At the transition-state theory on optB88-vdW//r2SCAN+rVV10 level, the reaction O-H* + Ru(dmpd)2 → O-Ru(dmpd)* + Hdmpd (Ru(dmpd)2 = bis(2,4-dimethylpentadienyl)ruthenium) at a full inhibitor layer of (dimethylamino)trimethylsilane (bound by SiMe3(NMe2) + H* → SiC3H9* + C2H7N; 2.8 per nm²) on amorphous SiO2 with 4.1 OH per nm² (1.45 nm² cell, gas at 10 Pa) (remark: not checked against measurements; from a constrained structure, not a true saddle; one patch of a glass that a learned potential made; the final products' energy is unknown; the slab has a lower form; with estimated vibrations) shows a lg(r_net / s⁻¹) per site, competing pathways excluded, T = 150 °C of -30.9, a lg(r_net / s⁻¹) per site, competing pathways excluded, T = 250 °C of -25.3 and a lg(r_net / s⁻¹) per site, competing pathways excluded, T = 350 °C of -21.5.